First-principles data

## trigonal Zr₃TiC₂Ge₂ in P3m1, trigonal
r2SCAN results
crystallographic density Dx: 6.465 g/cm3
average distance from each atom to its closest neighbor: 2.399 Å
unit cell dimension a: 3.282 Å
c: 13.51 Å
mean bond length between the Ge site and its 12 nearest neighbours: 3.069 Å

## rhombohedral Fe₇V₆ in R3̄m, rhombohedral
PBEsol results
remark: doubtful
crystallographic density Dx: 7.766 g/cm3
average distance from each atom to its closest neighbor: 2.352 Å
unit cell dimension a: 4.586 Å
c: 24.53 Å
average first-shell bond length around the V site: 2.692 Å

## K2Au in P6/mmm
r2SCAN results
crystallographic density Dx: 4.583 g/cm3
average distance from each atom to its closest neighbor: 3.379 Å
unit cell dimension a: 5.565 Å
c: 3.717 Å
mean bond length between the Au site and its 14 nearest neighbours: 3.713 Å

## trigonal FeMnCo₂Pd₈ in P3̄1m, trigonal
r2SCAN results
crystallographic density Dx: 10.49 g/cm3
average distance from each atom to its closest neighbor: 2.660 Å
unit cell dimension a: 4.756 Å
c: 8.724 Å
mean bond length between the Pd site and its 12 nearest neighbours: 2.729 Å

## tetragonal Y₂Mn₃NiSi₄ in P4̄m2, tetragonal
PBEsol results
crystallographic density Dx: 5.716 g/cm3
average distance from each atom to its closest neighbor: 2.445 Å
unit cell dimension a: 3.872 Å
c: 9.952 Å
mean bond length between the Ni site and its 4 nearest neighbours: 2.272 Å

## tetragonal Ti₈NiCu₃ in P4/mmm, tetragonal
r2SCAN results
crystallographic density Dx: 5.824 g/cm3
average distance from each atom to its closest neighbor: 2.666 Å
unit cell dimension a: 2.941 Å
c: 20.84 Å
mean bond length between the Cu site and its 12 nearest neighbours: 2.773 Å

## tetragonal BaCaNb₂O₆ in P4/mmm, tetragonal
r2SCAN results
crystallographic density Dx: 5.747 g/cm3
average distance from each atom to its closest neighbor: 2.188 Å
unit cell dimension a: 5.734 Å
c: 4.035 Å
mean bond length between the Nb site and its 6 nearest neighbours: 2.024 Å

## monoclinic Cu₂In₃Au₂ in C2/m, monoclinic
r2SCAN results
crystallographic density Dx: 11.13 g/cm3
average distance from each atom to its closest neighbor: 2.694 Å
unit cell dimension a: 12.82 Å
length of lattice vector b: 3.043 Å
c: 6.616 Å
β angle of the conventional unit cell: 90.60 °

## Mn6Cu2In in Immm
r2SCAN results
remark: not the ground state; doubtful
crystallographic density Dx: 8.930 g/cm3
average distance from each atom to its closest neighbor: 2.338 Å
unit cell dimension a: 3.459 Å
length of lattice vector b: 7.722 Å
c: 7.957 Å
mean bond length between the Mn site and its 12 nearest neighbours: 2.558 Å

## monoclinic Ba₃TaS₆ in C2/m, monoclinic
r2SCAN results
crystallographic density Dx: 4.503 g/cm3
average distance from each atom to its closest neighbor: 2.637 Å
unit cell dimension a: 12.27 Å
length of lattice vector b: 7.196 Å
c: 7.684 Å
β angle of the conventional unit cell: 121.4 °

## orthorhombic Ca₂LaPt₂PdGa₃ in Amm2, orthorhombic
PBEsol results
crystallographic density Dx: 8.565 g/cm3
average distance from each atom to its closest neighbor: 2.765 Å
unit cell dimension a: 4.112 Å
length of lattice vector b: 12.36 Å
c: 7.054 Å

## LiFeSe2 in I-42d
PBEsol results
remark: not the ground state
crystallographic density Dx: 4.392 g/cm3
average distance from each atom to its closest neighbor: 2.329 Å
unit cell dimension a: 5.877 Å
c: 9.664 Å
mean bond length between the Fe site and its 4 nearest neighbours: 2.244 Å

## tetragonal AgIn₃Sb₃ in I4mm, tetragonal
PBEsol results
crystallographic density Dx: 7.905 g/cm3
average distance from each atom to its closest neighbor: 3.126 Å
unit cell dimension a: 3.237 Å
c: 32.77 Å
mean bond length between the Ag site and its 12 nearest neighbours: 3.067 Å

## orthorhombic Ca₈Hg₆AlCd in Cmmm, orthorhombic
r2SCAN results
crystallographic density Dx: 6.483 g/cm3
average distance from each atom to its closest neighbor: 3.229 Å
unit cell dimension a: 7.546 Å
length of lattice vector b: 14.99 Å
c: 7.535 Å
mean bond length between the Hg site and its 8 nearest neighbours: 3.255 Å

## orthorhombic SnTe₃ in Pmmn, orthorhombic
rev-vdW-DF2 results
crystallographic density Dx: 6.529 g/cm3
average distance from each atom to its closest neighbor: 3.110 Å
unit cell dimension a: 4.538 Å
length of lattice vector b: 6.240 Å
c: 9.009 Å
mean bond length between the Sn site and its 7 nearest neighbours: 3.308 Å

## orthorhombic Ag₂Se in Cmcm, orthorhombic
r2SCAN results
crystallographic density Dx: 7.122 g/cm3
average distance from each atom to its closest neighbor: 2.556 Å
unit cell dimension a: 4.700 Å
length of lattice vector b: 7.778 Å
c: 7.519 Å
mean bond length between the Se site and its 5 nearest neighbours: 2.603 Å
measured: Ag2Se (P212121): density = 8 g/cm³